Simulation summary

Q: What does r²SCAN+rVV10 shifted to the HSE06 gap give for BaSrTiS₄ [P2₁/m]?
A: The n(589 nm) at 23° from c is 2.42, the index of refraction along b at a wavelength of 589 nm is 2.43 and the principal refractive index at 589 nm (41° from a) is 2.45.

Task: estimate the r2SCAN result for Ca₂ZrS₄ [Pbam].
Answer: energy separation between the two highest valence bands 0.17 eV